| formula | symmetry | case | theory | average volume per atom [Å³ per atom] |
|---|---|---|---|---|
| NbWV2Ge2 | P4mm | - | PET-MAD-S 1.6 (machine-learned potential) | 14.8 |
| Ir3Zn | P4/mmm | - | DFT (PBEsol) | 13.9 |
| Pd2InCu3 | P4/mmm | - | BEEF-vdW | 15.2 |
| B5P2AsBi2 | C2 | - | DFT (r2SCAN) | 15.1 |
| VMnAl2 | F-43m | -2% uniaxial strain along [110] | DFT (r2SCAN) | 12.6 |
| Fe4AsP3Te4 | P1 | - | DFT (r2SCAN) | 16.9 |
| Al4AsSb3 | P-4m2 | - | DFT (PBEsol) | 27.6 |
| AuPt2Zn | I-4m2 | -2% biaxial strain in the (001) plane | r2SCAN+D3(BJ) | 15.0 |
| Ag2HgGeS2Se2 | Fmm2 | - | hybrid DFT (HSE06) | 25.0 |
| Sc2AsS | R-3m | - | MACE-MPA-0 (machine-learned potential) | 19.2 |
| NaAgLiSb | P63mc | +1% biaxial strain in the (0001) plane | AM05 | 21.9 |
| WMo3Se8 | P-6m2 | +0.75% uniaxial strain along [11-20] | r2SCAN+D3(BJ) | 20.6 |
| Ba3SrC8 | C2 | - | DFT (r2SCAN) | 22.4 |
| Cu3Ni | I4/mmm | - | DFT (PBEsol) | 11.0 |
| cubic CaHfF6 | - | - | DFT (r2SCAN) | 19.2 |
| Sc2Pd3In2 | R-3m | - | hybrid DFT (HSE06) | 19.2 |
| Ga2AlPTe3 | Cm | - | hybrid DFT (HSE06) | 27.8 |
| InGaAs2 | R-3m | - | HISS | 25.5 |
| YScN2 | R3m | - | DFT (PBEsol) | 12.7 |
| BaZn2GaSi | I4mm | - | hybrid DFT (HSE06) | 21.4 |
| InSnSb | P3m1 | - | DFT (LDA) | 27.8 |
| MgHfZrPd | P4mm | - | DFT (PBEsol) | 19.4 |
| BeHgS2 | Cm | - | DFT (PBEsol) | 18.9 |
| CuAu-ordered GaAlAs2 | P-4m2 | -0.75% biaxial strain in the (100) plane | optPBE-vdW | 23.6 |